First-principles data

Li$_{3}$(N$_{2}$H$_{4}$)(BH$_{4}$)$_{3}$ [P2$_{1}$] by r2SCAN + SOC => VB spin splitting 0.00 meV, magnitude of the conduction-band spin splitting 0.00 meV
LaRuO4F [No. 12] by r2SCAN => mean atomic spin moment of ruthenium including its induced spin density 2 μ_B
RbLa$_{2}$C$_{6}$O$_{6}$N$_{6}$Cl [P6$_{3}$/m] by r2SCAN => electron DOS effective mass 26 m0, effective density of states for electrons at T = 300 K 3.3e+21 cm^-3, gap to the next-higher conduction band 0.00 eV, m$_{h}$* 5.9 m0, valence-band density-of-states effective mass 7.1 m0, valence band effective density of states N$_{v}$ at 300 K 4.8e+20 cm^-3
La$_{4}$PdAu [P4/mcc] by r2SCAN => mean Bader atomic volume of lanthanum 30.4 Å3, mean Bader atomic volume of palladium 28.7 Å3, mean Bader atomic volume of gold 31.4 Å3
La$_{4}$SiPSe$_{2}$ [P2/m] by r2SCAN+rVV10 => C11 123 GPa, C12 37.9 GPa, C13 51.1 GPa, C22 124 GPa, C23 51.8 GPa, C33 105 GPa
Cd$_{3}$(CO$_{3}$)(SeO$_{3}$)(OH)$_{2}$ [Pnma] by r2SCAN+rVV10 => energy above the convex hull 0.0 meV/atom, energy of cohesion 4.10 eV per atom, calculated density 5.28 g/cm³
Ta$_{6}$W$_{5}$Mo [Immm] by r2SCAN => incompressibility 254 GPa
BaLaFeTiO6 [F-43m] by r2SCAN+U => mean atomic volume 12.5 Å3/atom